compound, case, theory, remark, result
2L HfSe2 with antiparallel AbC-AcB stacking order, "under a normal load of 8 GPa, stacking sequence read from the bottom, uppercase = anion", rev-vdW-DF2 with spin-orbit coupling, not checked against measurements, "valence band edge E_v at the zone centre relative to the vacuum above the top surface -5.405 eV; layer-resolved VBM weight (layer 1, numbered bottom to top) 61 %; layer-resolved VBM weight (layer 2, numbered bottom to top) 39 %; M-valley conduction band edge E_c relative to the vacuum level on the upper side -5.152 eV; layer-resolved CBM weight (layer 1, numbered bottom to top) 33 %; layer-resolved CBM weight (layer 2, numbered bottom to top) 67 %"
α-quartz silicon(IV) oxide, "F at an interstitial site, charge 0, spin 1/2, about C1 symmetry, nucleus: Si with 4 O at 1.59 to 1.62 Å, 3.63 Å from the atom with the most spin", hybrid DFT (HSE06), the isotropic part lacks core polarization, eigenvalue of A(²⁹Si) closest to zero -5.91 MHz; median-magnitude eigenvalue of A(²⁹Si) -6.29 MHz; ²⁹Si HF tensor principal value A_ii (largest in magnitude) -10.7 MHz
wurtzite zinc monoxide, "Cu-on-Zn substitution, charge 0, spin 1/2, about Cs symmetry, nucleus: Cu with 4 O at 1.89 to 2.01 Å, part of the defect and with the most spin", PBEsol on HSE06 geometries, not a gapped ground state in this method; its structure isn't quite that of the measured centre, Voronoi spin population of the atom 0.596 electrons
H2O2 adsorption on isolated single-layer h-BN without a substrate, "molecular adsorption, coverage 0.74 nm⁻²", ωB97M-V//r2SCAN+rVV10, not checked against measurements, E_ads (negative for stable adsorption) -0.22 eV
substitutional F at the O site in a-InGaZnO with In:Ga:Zn = 5:1:6, "O site coordinated by two Zn (2.02, 2.24 Å) and two In (2.14, 2.36 Å) in the pristine host, Fermi level at CBM, relative to ½F2 and ½O2", DD-PBE0, a learned potential made the glass; not checked against measurements; one site in one model, charged-state formation energy (q = +1) -1.27 eV
bare monoclinic HfO2(-111), "ordered monolayer of the alcohol C12H26O (R-OH → RO* + H*, R = dodecyl, H* on a surface anion)", r2SCAN+rVV10 on rev-vdW-DF2 geometries, "not checked against measurements; a small difference, which magnifies errors; at one density or more, protons moved, so the layer isn't quite the equation's product", differential reaction energy per molecule from 2.29 to 4.58 molecules/nm² (negative = favorable) -2.3 eV
the reaction MoO2Cl2* + H* → MoO2Cl* + HCl* on Mo(110), -, RPBE//rev-vdW-DF2, this method puts whole depositions too far uphill, "surface reaction energy ΔE, each adsorbate in its own cell 1.79 eV"
gaseous AlH(NMe2)2, -, PBE0-D3(BJ), -, central-atom-to-ligand Al-H distance 1.580 angstrom; central-atom-to-ligand Al-N distance 1.777 angstrom; intrinsic atomic orbital (IAO) charge of the central Al atom 1.00 e; Q_Bader of the central Al 2.35 e